First-principles data

compound	case	method	remark	defect-induced initial-state O 1s binding-energy shift for one atom 2.8 Å from the defect center (higher-valued of 2 site types at that distance) [eV]	initial-state shift in the 1s binding energy of one oxygen atom caused by the defect centered 2.9 Å away [eV]	defect-induced O 1s core-level binding energy shift (initial-state approximation, single atom at 3.0 Å from the defect centre, lower-valued of 2 groups there) [eV]	defect-induced initial-state O 1s binding-energy shift for one atom 3.0 Å from the defect center (higher-valued of 2 site types at that distance) [eV]	initial-state shift in the 2p binding energy of one gallium atom caused by the defect centered 3.1 Å away [eV]	initial-state shift in the 1s binding energy of one oxygen atom caused by the defect centered 3.3 Å away [eV]
amorphous SiO2 on amorphous InGaZnO4 (model 2)	O vacancy with added N (charge +5; 2.8 Å into the amorphous InGaZnO4 from the interface; nearest its centre are N at 0.0 Å, O at 1.2 Å and O at 1.2 Å) in a stack	PBEsol on HSE06 geometries	atoms' shifts narrowly missed their lab check; one small model of the interface; includes a wider rearrangement of the stack; an unsure alignment; atoms move off their sites; the defect has rebonded away from its first site	1.25	1.06	0.08	1.29	0.83	0.52